{"formula": "Im-3m Mo(110) on P21/m ZrS3(001)", "xc": "r²SCAN+rVV10", "shortest distance across [Å]": 2.33, "interface dipole [eV]": 0.04}
{"formula": "P63/mcm Ti5Si3(10-10) on Fm-3m GeTe(110)", "xc": "r²SCAN+rVV10", "shortest distance across [Å]": 2.36, "interface dipole [eV]": -0.93}
{"formula": "I4/mmm Y2BiO2(101) on Pmn21 Ag3PSe4(010)", "xc": "r²SCAN+rVV10", "shortest distance across [Å]": 2.50, "interface dipole [eV]": -2.79}
{"formula": "HfRu(110) (Pm3̄m)/BeSiN₂(010) (Pna2₁)", "xc": "r²SCAN+rVV10", "shortest distance across [Å]": 2.12, "interface dipole [eV]": 0.38}
{"formula": "Fm-3m Fe3Si(100) on P4/nmm ThOTe(001)", "xc": "r²SCAN+rVV10", "shortest distance across [Å]": 2.61, "interface dipole [eV]": -0.74}
{"formula": "Ra(100) (Im3̄m)/BaTiF₆(101̄0) (R3̄m)", "xc": "r²SCAN+rVV10", "shortest distance across [Å]": 2.67, "interface dipole [eV]": -1.95}
{"formula": "MoO₂(001) (P4₂/mnm)/LiCl(100) (Fm3̄m)", "xc": "r²SCAN+rVV10", "shortest distance across [Å]": 1.90, "interface dipole [eV]": 0.64}
{"formula": "Ti₅Si₄(001) (P4₁2₁2)/CuBS₂(103) (I4̄2d)", "xc": "r²SCAN+rVV10", "shortest distance across [Å]": 2.24, "interface dipole [eV]": -0.99}
{"formula": "MoO₂(010) (P2₁/c)/InSb(100) (F4̄3m)", "xc": "r²SCAN+rVV10", "shortest distance across [Å]": 2.13, "interface dipole [eV]": 1.72}
{"formula": "ScGe₂(010) (Cmcm)/Cu₂ZnGeSe₄(001) (I4̄2m)", "xc": "r²SCAN+rVV10", "shortest distance across [Å]": 2.62, "interface dipole [eV]": -1.39}
{"formula": "Zr(0001) (P6₃/mmc)/InGaP₂(112) (P4̄m2) [zincblende (110)]", "xc": "r²SCAN+rVV10", "shortest distance across [Å]": 2.62, "interface dipole [eV]": 0.00}
{"formula": "P4/mmm MnAl(001) on F-43m AlAs(100)", "xc": "r²SCAN+rVV10", "shortest distance across [Å]": 2.48, "interface dipole [eV]": -1.94}